Calculated properties

At the HSE06 hybrid DFT level, Y₂Pt₆Al (space group C2/m) shows a near-Fermi-level density of states (DOS, window half-width ≈ 0.2 eV) of 0.326 states/eV per atom.
According to HSE06 hybrid DFT, WGe₂ (space group I4/mmm) (+3.6% biaxial strain parallel to (001), zero out-of-plane strain) has a near-Fermi-level density of states (DOS, window half-width ≈ 0.2 eV) of 0.096 states/eV per atom, an energy relative to the unstrained structure of 53.97 meV/atom and a mean in-plane stress (negative in compression) of 14.73 GPa.
According to MS-PBEl, Ta2Se3 (space group P21/m) (-1.5% biaxial strain in the (100) plane) has a near-Fermi-level density of states (DOS, window half-width ≈ 0.2 eV) of 0.377 states/eV per atom.
At the DFT (PBEsol) level, SnGe₅Pb₂ (space group Pmm2) shows a near-Fermi-level density of states (DOS, window half-width ≈ 0.2 eV) of 0.142 states/eV per atom.
At the WC level, VMnGa (space group I4mm) shows a near-Fermi-level density of states (DOS, window half-width ≈ 0.2 eV) of 1.035 states/eV per atom and a ⟨vF⟩ of 2.124 10⁵ m/s.
According to r2SCAN+SOC, Ta3TiC2Pb2 (space group P3m1) has a near-Fermi-level density of states (DOS, window half-width ≈ 0.2 eV) of 0.440 states/eV per atom.
According to SCAN+rVV10, YTiPt2 (space group P4/mmm) (on the lattice of YHfPt2) has a near-Fermi-level density of states (DOS, window half-width ≈ 0.2 eV) of 0.730 states/eV per atom and a ⟨vF⟩ of 4.131 10⁵ m/s.
According to SCAN, Si2C3 (space group Imm2) has a near-Fermi-level density of states (DOS, window half-width ≈ 0.2 eV) of 0.124 states/eV per atom.
According to r2SCAN+SOC, NbPt₃ (space group Pm-3m) (uniaxial [001] strain of +0.75%) has a near-Fermi-level density of states (DOS, window half-width ≈ 0.2 eV) of 1.302 states/eV per atom, a ⟨vF⟩ of 2.350 10⁵ m/s, an energy relative to the unstrained structure of 0.515 meV/atom and a uniaxial stress (tension positive) of 1.418 GPa.
At the r2SCAN+SOC level, Mo₃IrN (space group Pm-3m) shows a near-Fermi-level density of states (DOS, window half-width ≈ 0.2 eV) of 0.826 states/eV per atom.
According to r2SCAN meta-GGA, Zr3W (space group Immm) has a near-Fermi-level density of states (DOS, window half-width ≈ 0.2 eV) of 0.963 states/eV per atom and a ⟨vF⟩ of 3.933 10⁵ m/s.
According to r2SCAN+D3(BJ)-ATM, YPdAl₅ (space group P4/mmm) has a near-Fermi-level density of states (DOS, window half-width ≈ 0.2 eV) of 0.284 states/eV per atom.
According to DFT (PBEsol), V5RhAl2 (space group P-4m2) has a near-Fermi-level density of states (DOS, window half-width ≈ 0.2 eV) of 0.787 states/eV per atom.
At the HSE06 hybrid DFT level, Sn₂CdHgSe₄ (space group P2/m) (cell parameters taken from Sn₂CdHgS₄) shows a near-Fermi-level density of states (DOS, window half-width ≈ 0.2 eV) of 0.122 states/eV per atom.
According to r2SCAN+D4+SOC, Lu₅Se₄S (space group I4/mmm) has a near-Fermi-level density of states (DOS, window half-width ≈ 0.2 eV) of 0.353 states/eV per atom.
According to DFT (PBEsol), Ti₄NbCo₅ (space group P4/mmm) (-2.4% biaxial strain parallel to (100), zero out-of-plane strain) (remark: doubtful) has a near-Fermi-level density of states (DOS, window half-width ≈ 0.2 eV) of 1.164 states/eV per atom, a largest local magnetic moment (spin contribution) of 0.000 μ_B, an energy relative to the unstrained structure of 21.80 meV/atom and a spin polarization P close to the Fermi level of 11.13 %.